[r²SCAN+rVV10 with independent particles and HSE06's gap, where absorption reaches 1 per μm] PtBr4 (I4_1/a, #88), gap: HSE06, wavelength: 589, thickness: 500: photon energy at which absorption reaches 1 per μm = 2.13 eV
[r²SCAN+rVV10 with independent particles and HSE06's gap, where absorption reaches 1 per μm] chalcopyrite BeSiAs2, gap: HSE06, wavelength: 589, thickness: 500: photon energy at which absorption reaches 1 per μm = 2.90 eV
[r²SCAN with independent particles and G0W0's gap, where absorption reaches 1 per μm] TiP2S6 (Fdd2, #43), gap: G0W0, wavelength: 589, thickness: 500 (remark: by direct transitions alone, 0.02 eV above the indirect gap): photon energy at which absorption reaches 1 per μm = 2.64 eV
[r²SCAN with independent particles and HSE06's gap, where absorption reaches 1 per μm] KLiS2O7 (P1, #1), gap: HSE06, wavelength: 589, thickness: 500 (remark: by direct transitions alone, 1.19 eV above the indirect gap): photon energy at which absorption reaches 1 per μm = 8.72 eV
[r²SCAN+D4 with independent particles and HSE06's gap, where absorption reaches 1 per μm] ordered Se3Br1.5Cl0.5 (P1, #1), gap: HSE06, wavelength: 589, thickness: 500 (remark: by direct transitions alone, 0.11 eV above the indirect gap): photon energy at which absorption reaches 1 per μm = 1.72 eV
[r²SCAN with independent particles and HSE06's gap, where absorption reaches 1 per μm] Li7Lu3Cu2As6 (P31m, #157), gap: HSE06, wavelength: 1064, thickness: 500 (remark: by direct transitions alone, 1.19 eV above the indirect gap): photon energy at which absorption reaches 1 per μm = 1.70 eV
[r²SCAN with independent particles and HSE06's gap, where absorption reaches 1 per μm] pyrite-type MgTe2 (Pa-3, #205), gap: HSE06, wavelength: 500, thickness: 500 (remark: 0.48 eV above the gap): photon energy at which absorption reaches 1 per μm = 2.35 eV
[r²SCAN+rVV10 with independent particles and HSE06's gap, where absorption reaches 1 per μm] β-NaFeO2-type LiGaSe2, gap: HSE06, wavelength: 589, thickness: 500: photon energy at which absorption reaches 1 per μm = 3.34 eV
[r²SCAN with independent particles and HSE06's gap, where absorption reaches 1 per μm] ZrSnCl6 (P-31c), gap: HSE06, wavelength: 589, thickness: 500 (remark: by direct transitions alone, 0.03 eV above the indirect gap): photon energy at which absorption reaches 1 per μm = 3.70 eV
[r²SCAN with independent particles and HSE06's gap, where absorption reaches 1 per μm] SrZrF6 (Cmme, #67), gap: HSE06, wavelength: 589, thickness: 500: photon energy at which absorption reaches 1 per μm = 8.89 eV
[r²SCAN+rVV10 with independent particles and HSE06's gap, where absorption reaches 1 per μm] PbSnO2 (Pmma), gap: HSE06, wavelength: 808, thickness: 500: photon energy at which absorption reaches 1 per μm = 0.98 eV
[r²SCAN with independent particles and G0W0's gap, where absorption reaches 1 per μm] In2Se3 (Cc, #9), gap: G0W0, wavelength: 589, thickness: 500: photon energy at which absorption reaches 1 per μm = 1.92 eV
[PBE with independent particles and HSE06's gap, where absorption reaches 1 per μm] Ba3Tm4O9 (R3, #146), gap: HSE06, wavelength: 589, thickness: 500: photon energy at which absorption reaches 1 per μm = 5.30 eV
[r²SCAN with independent particles and G0W0's gap, where absorption reaches 1 per μm] Ca3N2 (R-3c), gap: G0W0, wavelength: 589, thickness: 500 (remark: by direct transitions alone, 0.10 eV above the indirect gap): photon energy at which absorption reaches 1 per μm = 1.96 eV
[r²SCAN with independent particles and HSE06's gap, where absorption reaches 1 per μm] BeCO3 (Ama2, #40), gap: HSE06, wavelength: 589, thickness: 500 (remark: by direct transitions alone, 0.24 eV above the indirect gap): photon energy at which absorption reaches 1 per μm = 8.06 eV